When RbLiMgSe2 (space group I-4m2, No. 119) is calculated with GGA-PBEsol, the ΔH_f is -1.28 eV/atom. When AuGeP2 (space group I-42d, No. 122) is calculated with GGA-PBEsol, the ΔH_f is -0.01 eV/atom. When scheelite-type scandium vanadate (space group I41/a, No. 88) is calculated with GAM, the ΔH_f is -2.43 eV/atom. We ran r2SCAN+SOC on Au2Hg2Sc2TeS5 (space group P1) and found that its ΔH_f is -0.83 eV/atom. When AuAlS2 (space group Pccm, No. 49) is calculated with MACE-MPA-0+D3(BJ) (machine-learned potential), the ΔH_f is -0.73 eV/atom. We ran GGA-PBEsol on Rb2Na2SeTe (space group P4mm, No. 99) and found that its ΔH_f is -1.03 eV/atom. We ran r²SCAN on Cd3Zn5S5Se3 (space group P3m1, No. 156) and found that its ΔH_f is -0.86 eV/atom. When Mn2Fe7 (space group P-31m, No. 162) is calculated with PET-OMat-S (machine-learned potential) (remark: not the ground state), the ΔH_f is 0.08 eV/atom. We ran GGA-PBEsol on Pd3AuInSn (space group P3m1, No. 156) and found that its ΔH_f is -0.47 eV/atom. When La2InN (space group P63/mmc) is calculated with r²SCAN, the ΔH_f is -0.94 eV/atom. When RbLaIn2Cl6 (space group R3) is calculated with mBEEF (remark: doubtful: it includes the strain energy of another functional's geometry), the ΔH_f is -1.91 eV/atom. We ran MS1 on Mg4P6As12S (space group I-43m, No. 217) and found that its ΔH_f is 0.00 eV/atom. We ran r²SCAN on Y2BiSbS6 (space group Pm, No. 6) and found that its ΔH_f is -1.37 eV/atom. When La2C (space group P-3m1, No. 164) is calculated with LDA+SOC (remark: doubtful: it includes the strain energy of another functional's geometry), the ΔH_f is -0.08 eV/atom. When LaPtAl3 (space group I4mm, No. 107) is calculated with GGA-PBEsol, the ΔH_f is -0.84 eV/atom. We ran HSE on MgZr2Au3 (space group P4/mmm) and found that its ΔH_f is -0.52 eV/atom. We ran r²SCAN on In3AsSb2 (space group P-3m1, No. 164) and found that its ΔH_f is -0.08 eV/atom. When RbHgBiBr5Cl (space group P1, No. 1) is calculated with LAK (remark: doubtful: it includes the strain energy of another functional's geometry), the ΔH_f is -1.14 eV/atom. We ran LDA on CIn4Cl6O (space group R3m, No. 160) (remark: doubtful: it includes the strain energy of another functional's geometry) and found that its ΔH_f is -0.79 eV/atom. When Ta2AuMg (space group P4/mmm) is calculated with rVV10, the ΔH_f is 0.19 eV/atom. We ran PBEsol+D3(BJ) on BaAg2Sn2 (space group I4/mmm, No. 139) and found that its ΔH_f is -0.47 eV/atom. When Mg2AuGaS4 (space group I-42m, No. 121) is calculated with LDA, the ΔH_f is -0.99 eV/atom. We ran AM05 on Pd3PtAg2Ga2 (space group I4mm, No. 107) (remark: doubtful: it includes the strain energy of another functional's geometry) and found that its ΔH_f is -0.44 eV/atom. When ScIn3O6 (space group Pmn21, No. 31) is calculated with r²SCAN, the ΔH_f is -2.15 eV/atom. When Tl2PtCl6 (space group Fm-3m) is calculated with GGA-PBEsol, the ΔH_f is -0.83 eV/atom. When EuLaPt2Zn2 (space group P-3m1, No. 164) is calculated with MACE-MPA-0 (machine-learned potential), the ΔH_f is -0.85 eV/atom. When Rb3AuI2 (space group Immm, No. 71) is calculated with LDA, the ΔH_f is -1.17 eV/atom. We ran PET-OMat-S (machine-learned potential) on LaCdSi (space group P63/mmc, No. 194) and found that its ΔH_f is -0.46 eV/atom. We ran PET-OMat-S (machine-learned potential) on Al4N3P (space group P-43m, No. 215) and found that its ΔH_f is -0.97 eV/atom. We ran r2SCAN+D3(BJ) on CeOHI (space group R-3m) and found that its ΔH_f is -2.09 eV/atom. When Mg2AlGa3O8 (space group Cm, No. 8) is calculated with MACE-MPA-0+D3(BJ) (machine-learned potential), the ΔH_f is -2.50 eV/atom. We ran r²SCAN on V3InC2 (space group P63/mmc, No. 194) and found that its ΔH_f is -0.54 eV/atom.